Q: What does a mean-field microkinetic model on rev-vdW-DF2 (worse than guessing on published processes) give for thermal ALD of Ni₂Al₃ on Al-terminated Ni₂Al₃(10-11) using Ni(CH₂CHCH₂)₂ followed by Al(N(CH₃)₂)3 and then H₂ (doses: 10 Pa for 2 s then 100 Pa for 10 s then 100 Pa for 10 s, with 5 s purges) (remark: this model missed its lab check; growth from the precursor alone may be false; the precursor already loosens a ligand as it lands; the model has no sink for the precursor's carbon, so any that stays limits growth; no growth of Ni2Al3, with solid C favoured; that may be false, as this functional puts deposition too far uphill)?
A: The net Al gain per ALD cycle at a substrate temperature of 100 °C is 0.00 atoms/nm², the net Ni gain per ALD cycle at a substrate temperature of 100 °C is 0.00 atoms/nm², the net Al gain per ALD cycle at a substrate temperature of 300 °C is 0.094 atoms/nm² and the net Ni gain per ALD cycle at a substrate temperature of 300 °C is 0.15 atoms/nm².